| formula | symmetry | case | method | result |
|---|---|---|---|---|
| orthorhombic NiTiSi(210) slab | - | spin-unpolarized | r²SCAN | surface energy γ 2.25 J/m^2 |
| HgLiAsO4 | No. 82 | - | HSE | calculated smallest direct band-gap energy Eg,dir 3.76 eV |
| Bi4Cd3Sb2 | No. 2 | - | r2SCAN+rVV10 | volume 29.2 A^3/atom |
| Bi2Ca2O5 | No. 2 | - | DD-RSH-CAM with spin-orbit coupling | calculated DD-RSH-CAM minimum direct gap minus fundamental gap 0.10 eV |
| TaZrSi | No. 62 | - | GGA-PBEsol | shear modulus μ 96 GPa; tensile modulus 242 GPa |
| WNbS4 | No. 6 | - | r2SCAN+D4 | magnetization M 0.00 Bohr magnetons per atom |
| cubic perovskite lead(II) titanate | - | - | HSE | calculated bandgap energy 2.73 eV |
| Bi3SeBr7 | P3m1 | - | r2SCAN+rVV10 | theoretical density 5.64 g/cm3; decomposition energy (negative if stable) 6 meV per atom; crystal binding energy relative to isolated atoms 2.64 eV atom⁻¹ |